{"compound": "WHf3O8", "space_group": "P2/m", "method": "LDA", "formation enthalpy [eV/atom]": -3.45}
{"compound": "Ir15Al4", "space_group": "P4/mmm", "method": "WC", "remark": "doubtful: it includes the strain energy of another functional's geometry", "formation enthalpy [eV/atom]": -0.15}
{"compound": "GaAlO3", "space_group": "R32", "method": "PBE", "formation enthalpy [eV/atom]": -2.37}
{"compound": "AlZr4N3", "space_group": "P63/mmc, No. 194", "method": "PET-OMat-S (machine-learned potential)", "formation enthalpy [eV/atom]": -1.48}
{"compound": "Nb2Ti2Si3Ge", "space_group": "Pmm2, No. 25", "method": "optB88-vdW", "remark": "doubtful: it includes the strain energy of another functional's geometry", "formation enthalpy [eV/atom]": -0.30}
{"compound": "W2TaTiN4", "space_group": "P3m1, No. 156", "method": "PBE", "formation enthalpy [eV/atom]": -0.55}
{"compound": "ZnCuO2", "space_group": "Ima2, No. 46", "method": "PBE", "formation enthalpy [eV/atom]": -0.86}
{"compound": "Ti3C2 MXene", "space_group": "P63/mmc, No. 194", "method": "rSCAN", "remark": "doubtful: it includes the strain energy of another functional's geometry", "formation enthalpy [eV/atom]": -0.86}